Formula & Symmetry & Method & Volume deformation potential a$_V$ of the HSE06 gap [eV] & Pressure coefficient of the HSE06 band gap [meV per GPa] \\
\hline
KBe4P3 & P4/mmm & HSE06, on LAK's cells & 1.87 & -32.6 \\